Simulation summary

When TaNaF6 in R-3m, rhombohedral is calculated with OFR2 (remark: doubtful), the harmonic mean of the directional hole effective masses is 5.608 m₀.

We ran HSE06 on V2CrCN2 in Fmmm, orthorhombic (remark: doubtful) and found that its V/N is 9 Å3/atom.

When FeZr2Si2 in C2/m, monoclinic (uniaxial strain ∥ [001]: -0.5%) is calculated with PET-OMat-S (machine-learned potential), the strain energy per atom is 0.251 meV atom⁻¹ and the axial stress under uniaxial loading (tensile positive) is -1.044 GPa.

When RuTiHf2 in P4/mmm, tetragonal is calculated with rVV10, the mean density of states in a window of roughly ±0.2 eV centred on EF is 1.304 states/eV per atom and the ⟨vF⟩ is 2.864 10⁵ m/s.

We ran PET-OMAD-S (machine-learned potential) on PbSnPd5 in P4/mmm, tetragonal and found that its lowest optical-branch frequency at the BZ center (negative for an imaginary mode) is 80.51 cm-1.

When Pd2SnTe3Se3 in P3m1, trigonal is calculated with HSE06+D3(BJ) (remark: doubtful: it includes the strain energy of another functional's geometry), the formation energy from the elements is -0.3 eV atom⁻¹.

When VNbK2S4 in P-6m2, hexagonal is calculated with TM, the computed minimum direct energy gap is 0.401 eV.

When ordered Hf0.5Ti0.5Te2 in P2/c, monoclinic is calculated with r2SCAN+D3(BJ), the formation energy from the elements is -0.9 eV atom⁻¹.

We ran HSE06 on CaSiH6 in R-3, rhombohedral and found that its V/N is 9 Å3/atom.

When TiZrSe3Te in Cm, monoclinic (-3% (100) biaxial strain) is calculated with SCAN, the mean density of states in a window of roughly ±0.2 eV centred on EF is 0.223 states/eV per atom.

We ran PBEsol on YNaTlCsCl6 in F-43m, cubic and found that its effective mass of electrons is 0.59 m₀.

When NaClF in I4/mmm is calculated with HSE06, the computed minimum direct energy gap is 3.705 eV.